| Formula | Symmetry | Theory | Mean separation ⟨d⟩ between boron and its 3 closest neighbors [Å] |
|---|---|---|---|
| α-BiB3O6 | C2 | PBEsol | 1.404 |